Simulation summary

## Mg2KRbF6 (space group P4/mmm, tetragonal), K_Mg (q = 0) center, periodic cell with 30 atoms
GGA-PBEsol results
net spin moment of the cell: 1 μB
largest spin moment on one atom: 0.108 μB